DFT (r2SCAN) predicts that β-Si<sub>3</sub>N<sub>4</sub> (P6<sub>3</sub>/m) has a density of 3.20 g/cm3, an energy relative to the most stable decomposition products of -500 meV/atom and an atomization energy per atom of 6.02 eV atom⁻¹. Experiment gives it a density of 3.1 g/cm³ (β, ceramic, hot-pressed). Experiment gives Si3N4 (hexagonal) a cohesive energy of 5.93 eV per atom (atomization energy from thermochemical data at 298 K).

DFT (r2SCAN) predicts that BiThTe (P4/nmm) has a solar absorptance of a flat surface of 52 %, a localised surface plasmon Q factor (−ε<sub>1</sub>/ε<sub>2</sub>) for 633 nm light of 0.00, a reflectance R at λ = 633 nm of 35 % and a light transmittance τ<sub>v</sub> of a layer of thickness 10 nm under daylight illumination of 37 %.

DFT (r2SCAN) predicts that LiCdBSe<sub>3</sub> (Cc) has a density of 4.33 g/cm3, an energy relative to the most stable decomposition products of 55 meV/atom and an atomization energy per atom of 3.39 eV atom⁻¹.

DFT-PBEsol gives A15 Nb<sub>3</sub>Si (Pm-3n) a coherence length ξ of the defect-free superconductor of 6 nm, a λ⟨ω²⟩ of 589 meV², a relative spread of the superconducting gap Δ<sub>k</sub> across the Fermi surface of 48 %, a London magnetic penetration depth of the defect-free crystal of 76 nm and an electron-phonon-coupling-weighted log-average phonon energy of 18.0 meV.

hybrid DFT (HSE06) predicts that YPtP (P-6m2) has a density of 9.25 g/cm3 and an energy relative to the most stable decomposition products of -82 meV/atom.

an independent-particle absorption spectrum (r2SCAN+rVV10, shifted to G0W0's gap) predicts that Nb<sub>2</sub>TeSI<sub>2</sub> (Imm2) (gap: G0W0, wavelength: 1064, thickness: 500) (remark: on G0W0's gap) has an α at λ = 1064 nm of 2.65 per μm, a photovoltaic efficiency limit for an absorber thickness of 500 nm of 19.7 %, a refractive index at 1064 nm of 2.95 and a Δn(1064 nm) of 0.669.

r2SCAN+rVV10 predicts that Sr<sub>3</sub>Cd<sub>3</sub>Sb<sub>4</sub> (I-43d) has a density of 6.14 g/cm3, an energy relative to the most stable decomposition products of 106 meV/atom and an atomization energy per atom of 2.83 eV atom⁻¹.

DFT (r2SCAN) predicts that MgPtCd2 (Fm-3m) has a V/N of 18 Å3/atom.